polar o-Hf0.75Zr0.25O2 with 3.12% of the cations replaced by Sr and 1.56% of the O sites left vacant as compensation (stress-free, one Hf23Zr8SrO63 SQS, monodomain, 1 = long axis, 3 = polarization direction with fluorite as the nonpolar reference) was studied in r2SCAN (remark: not checked against measurements), where its elastic constant C44 equals 90 GPa, its elastic constant C55 equals 83 GPa and its elastic constant C66 equals 119 GPa.

Within r2SCAN+rVV10, polar o-Hf0.5Zr0.5O2 with 6.25% of the cations replaced by Gd and 1.56% of the O sites left vacant as compensation ((001)-oriented film, ε = +2% (biaxial), one Hf15Zr15Gd2O63 special quasirandom structure, monodomain, x1 along the long cell axis, x3 along P referenced to fluorite) (remark: not checked against measurements) is found to have an elastic constant C44 of 81 GPa, an elastic constant C55 of 63 GPa and an elastic constant C66 of 96 GPa.

Within PBEsol, orthorhombic Pca2_1 ZrO2:Si with Si on 6.25% of cation sites and the dopants put into adjacent cation planes in turn, the planes normal to the polar phase's c axis (zero external stress, Zr30Si2O64 periodic cell, one domain, index 1 for the long axis and 3 for the polar axis, pointing along P relative to fluorite) (remark: not checked against measurements) is found to have an elastic constant C44 of 69 GPa, an elastic constant C55 of 49 GPa and an elastic constant C66 of 94 GPa.

Within PBEsol, polar orthorhombic (Pca21) ZrO2 with Y on 6.25% of the cation sites, Ti on 3.12% of the cation sites and compensating vacancies on 1.56% of the O sites (stress-free, one quasi-random Zr29Y2TiO63 cell, single domain, axis 1 the long one and 3 along the polarization as counted from fluorite) (remark: not checked against measurements) is found to have an elastic constant C44 of 73 GPa, an elastic constant C55 of 71 GPa and an elastic constant C66 of 106 GPa.

Within HSE06, polar orthorhombic (Pca21) ZrO2 with Ce on 12.5% of the cation sites (stress-free, one quasi-random Zr28Ce4O64 cell, single domain, axis 1 the long one and 3 along the polarization as counted from fluorite) (remark: not checked against measurements) is found to have an elastic constant C44 of 83 GPa, an elastic constant C55 of 70 GPa and an elastic constant C66 of 106 GPa.

polar orthorhombic (Pca21) HfO2 ((101) film at -1% biaxial strain, single domain, axis 1 the long one and 3 along the polarization as counted from fluorite) was studied in PBEsol (remark: not checked against measurements), where its elastic constant C44 equals 95 GPa, its elastic constant C55 equals 98 GPa and its elastic constant C66 equals 141 GPa.

Within r2SCAN, polar orthorhombic (Pca21) HfO2 with 6.25% Si on the cation sites, the dopants filling adjacent cation planes in turn, normal to the b axis (zero external stress, Hf30Si2O64 periodic cell, one domain, index 1 for the long axis and 3 for the polar axis, pointing along P relative to fluorite) (remark: not checked against measurements; the polar phase is strongly distorted; linear only in small strains) is found to have an elastic constant C44 of 72 GPa, an elastic constant C55 of 34 GPa and an elastic constant C66 of 64 GPa.

polar o-Hf0.5Zr0.5O2 with 3.12% of the cations replaced by Be and 1.56% of the O sites left vacant as compensation ((001)-oriented film, ε = +2% (biaxial), one Zr16Hf15BeO63 special quasirandom structure, monodomain, x1 along the long cell axis, x3 along P referenced to fluorite) was studied in LDA (remark: not checked against measurements), where its elastic constant C44 equals 82 GPa, its elastic constant C55 equals 73 GPa and its elastic constant C66 equals 103 GPa.

Within LDA, polar orthorhombic (Pca21) ZrO2 with Y on 6.25% of the cation sites and compensating vacancies on 1.56% of the O sites ((111) film at -2% biaxial strain, one quasi-random Zr30Y2O63 cell, single domain, axis 1 the long one and 3 along the polarization as counted from fluorite) (remark: not checked against measurements) is found to have an elastic constant C44 of 81 GPa, an elastic constant C55 of 84 GPa and an elastic constant C66 of 120 GPa.

Within r2SCAN, orthorhombic Pca2₁ Hf0.5Zr0.5O2 ((001)-oriented film, ε = -1% (biaxial), one Hf16Zr16O64 special quasirandom structure, monodomain, x1 along the long cell axis, x3 along P referenced to fluorite) (remark: not checked against measurements) is found to have an elastic constant C44 of 94 GPa, an elastic constant C55 of 96 GPa and an elastic constant C66 of 140 GPa.

Within r2SCAN, polar o-Hf0.5Zr0.5O2 with 6.25% of the cations replaced by Y and 1.56% of the O sites left vacant as compensation (stress-free, one Hf15Zr15Y2O63 SQS, monodomain, 1 = long axis, 3 = polarization direction with fluorite as the nonpolar reference) (remark: not checked against measurements) is found to have an elastic constant C44 of 85 GPa, an elastic constant C55 of 77 GPa and an elastic constant C66 of 114 GPa.

polar orthorhombic HfO2 (space group Pca2_1) with 6.25% of the cations replaced by In and 6.25% by Nb (stress-free, one Hf28In2Nb2O64 SQS, monodomain, 1 = long axis, 3 = polarization direction with fluorite as the nonpolar reference) was studied in LDA (remark: not checked against measurements), where its elastic constant C44 equals 93 GPa, its elastic constant C55 equals 96 GPa and its elastic constant C66 equals 137 GPa.